Within r²SCAN, melt-quenched Al2O3 thin film on bcc Mo(211) (layer loading 51 atoms per square nanometre, mean of 2 model structures, 146 Å² cell in plane) (remark: a learned potential made the layer) is found to have a mean Mo-Al bond length at the interface with the substrate, added-atom bonds only of 2.92 Å and a mean Mo-O bond length at the interface with the substrate, added-atom bonds only of 2.16 Å.